Computed values

amorphous In-Ga-Zn-O (In:Ga:Zn = 1:3:6), O atom (bonded to 2 Ga and 2 Zn; 2.59 Å from the defect) at an O vacancy holding one H (charge -1; as H on metal; the missing O was bonded to 2 Ga and 2 Zn; nearest metals Ga at 1.3 Å, Zn at 1.8 Å, Zn at 2.0 Å, Zn at 3.1 Å and Ga at 3.6 Å) | r²SCAN (remark: such values missed their lab check; a learned potential made the glass; metals trap two of the electrons, and in HSE06 such forms are almost never as stable as charge +1; includes a lasting rearrangement of the glass) | NQCC C_Q for ¹⁷O 4.16 MHz | asymmetry parameter of the nuclear quadrupole interaction 0.47
bare W(110), ordered monolayer of the thiol C4H10S (R-SH → RS* + ½ H2, R = butyl) | rev-vdW-DF2 (remark: not checked against measurements; a small difference, which magnifies errors) | incremental reaction energy per added molecule (3.54 → 4.04 nm⁻², negative if exothermic) -2.5 eV | incremental reaction energy per added molecule (4.04 → 4.72 nm⁻², negative if exothermic) -2.5 eV
amorphous In-Ga-Zn-O (In:Ga:Zn = 1:1:2), O atom (neighbours Ga at 1.81 Å (which has 4 O), Zn at 2.04 Å (4 O), Zn at 2.14 Å (4 O), In at 2.15 Å (6 O); 2.49 Å from the defect) at interstitial H (charge -1; as H on metal; nearest metals Zn at 1.7 Å, Zn at 1.7 Å, Ga at 2.5 Å, Zn at 3.0 Å and Ga at 3.2 Å) | LAK on r²SCAN geometries (remark: such values missed their lab check; a learned potential made the glass; usually not the lowest form at this charge; the sign means little, as η is near 1) | NQCC C_Q for ¹⁷O 3.80 MHz | asymmetry parameter of the nuclear quadrupole interaction 0.99
rhombohedral BaTiO3, Cl_i | r²SCAN (remark: the guest may have taken a host atom's site; this charge state isn't settled) | Bader charge on Cl for defect charge state q = +1 -0.71 e | Bader charge on Cl for defect charge state q = -1 -0.70 e
aqueous [Ba(HPO4)(H2O)8], capped square antiprismatic, singlet, ligand bound by 1 phosphoryl O, protonated at phosphoryl O; ligand, in any protonation state: phosphate | B3LYP-D4/C-PCM with no outer waters | internuclear distance between the most positively charged H and the O bonded to it 0.970 Å | ZPE correction 564.0 kJ/mol | co-ordination number of the barium centre 9
amorphous Al2O3 with 7.2 OH/nm², reaction O-H* + Mo(NtBu)2(NMe2)2 → O-Mo(NtBu)2(NMe2)* + HNMe2 (Mo(NtBu)2(NMe2)2 = bis(tert-butylimido)bis(dimethylamido)molybdenum) at a full inhibitor layer of acetylacetone (enol) (bound by Hacac + OH* → C5H7O2* + H2O; 3.6 per nm²), less one molecule per cell,, A = 1.11 nm² per cell | ωB97M-V//r²SCAN+rVV10 (remark: not checked against measurements; a lower path may exist; one patch of a glass that a learned potential made; the slab has a lower form) | ΔETS (vs. separated reactants) 0.77 eV | transition-state energy difference between the inhibited and uninhibited surfaces (inhibited − uninhibited, each at its best site) 2.02 eV
α-BeO, H_i, in the q = +1 charge state | HSE06 (partly with r²SCAN force constants) + T-matrix (remark: not checked against measurements; the defect's scattering is probably a little low; a weak resonance can come from the cell's size; rough, as an atom is too loosely held to be harmonic) | phonon frequency at the scattering resonance 4.4 THz
clean Ru(0001), Cl atom (in ClSi; bonded to Si) of reacted SiH3Cl (split into ClSi (on Ru) and 3 × H (on Ru)), adsorbed at an areal density of 0.99/nm² | PBEsol ΔSCF on r²SCAN+rVV10 geometries (remark: not checked against measurements; other products may be lower) | BE(Cl 2p3/2) + Φ(adsorbate-free surface) − BE(Cl 2p3/2, Cl bonded to Si in SiH3Cl gas) -1.99 eV
non-crystalline ZrSiO4, reaction Zr-O + H2O → Zr-OH + H-O of one molecule with one Zr-O bond, local geometry of one bond selected for a low transition state: length 2.09 Å, Zr–O–Zr angles involving it 98° and 149°, 5 O nearest neighbours at the attacked Zr, 3 Zr at the leaving O | rev-vdW-DF2 on r²SCAN+rVV10 geometries (remark: barely checked against measurements; a learned potential made the glass; other bonds change too; probably about 0.2 eV too low, to judge by coupled cluster on molecules; the search is unsure in glasses with a metal; the attacked bond doesn't fully break) | TS energy (relative to the isolated molecule and bare glass) -0.81 eV | activation energy Ea from the lowest-energy pre-reaction state at the bond 0.33 eV
GaMe3 adsorbed on hydroxylated anatase TiO2(001), with 4.7 terminal OH per nm², coverage 0.78 per nm², intact | HSE06-D3//r²SCAN+rVV10 (remark: not checked against measurements; the real surface's reconstruction is left out) | binding energy to the surface (negative if bound) -1.01 eV
anation of [CrCl4(H2O)2]⁻ by Cl⁻ to [CrCl5(H2O)]²⁻ in aqueous media (leaving group H2O) | ωB97M-V/SMD//B3LYP-D4 with 12 explicit outer waters (remark: this method missed its lab check; the method's mean absolute error on like measurements is 1.8 log units) | log10 K_assoc at T = 25 °C -7.9 | standard reaction free energy ΔG° at 25 °C 45.0 kJ/mol
elementary step CH2OH* + * → CH2* + OH* on Mo(111) | optB88-vdW//rev-vdW-DF2 (remark: the same calculation in rev-vdW-DF2 missed its lab check) | activation barrier relative to the adsorbed reactant 0.35 eV